DFT results

PbBr2 (lead bromide), freestanding sheet, +1.2% in-plane biaxial strain by DFT (PBEsol) -> strain energy per atom 0.785 meV/atom, average in-plane stress σ2D (+ tensile, − compressive) 0.228 N/m
ordered Al0.5Ga1.5O3 (#8), -1% biaxial strain parallel to (010) by PET-OMAD-S (machine-learned potential) -> strain energy per atom 2.469 meV/atom, mean biaxial stress (tension positive) -3.907 GPa
WO3 (Cmcm), +2.4% uniaxial strain along [001] by DFT (r2SCAN) -> strain energy per atom 9.223 meV/atom, uniaxial stress (tension positive) 9.229 GPa
ordered Na0.5Li0.5NbO3 (#146), +0.8% biaxial strain parallel to (11-20) by DFT (PBE) -> strain energy per atom 0.726 meV/atom, mean biaxial stress (tension positive) 1.345 GPa
RbLaAu4O8 (rubidium lanthanum gold oxide) (#82), -2.4% biaxial strain parallel to (001) by DFT (PBEsol) -> strain energy per atom 8.113 meV/atom, mean biaxial stress (tension positive) -3.590 GPa
KCoO2 (potassium cobalt oxide) (#67), +3% biaxial strain parallel to (001) by PET-OMat-S+D3(BJ) (machine-learned potential) -> strain energy per atom 14.57 meV/atom, mean biaxial stress (tension positive) 5.291 GPa
MoW3 (Fm-3m), +1% biaxial strain in the (001) plane by DFT (PBEsol) -> strain energy per atom 4.776 meV/atom, mean biaxial stress (tension positive) 5.546 GPa
Fe3Co2 (Fmmm), +1.5% biaxial strain in the (001) plane by PET-OMat-S (machine-learned potential) -> strain energy per atom 4.649 meV/atom, mean biaxial stress (tension positive) 4.251 GPa